Calculated properties

Crystal	Space group	Method	Shear modulus [GPa]	Young's modulus [GPa]
AsLiSeSr4Te2	P63/mmc, No. 194	r2SCAN+rVV10	28	68
SnNb8O21	P2/c	r²SCAN	62	159